| Formula | Case | Method | Remark | Harmonic wavenumber [cm-1] |
|---|---|---|---|---|
| (2×1) reconstruction of clean Si(001) | band of the scissor of SiH2 bonded to two Si (mixed with the scissor of SiH2 bonded to Si; one mode per cell) at the reacting site after the step Si2H6(g) → Si2H5* + H* (at the two atoms of one dimer (bare Si and bare Si)), lateral cell size 2.4 nm² | rev-vdW-DF2 | the product may have lower forms | 881 |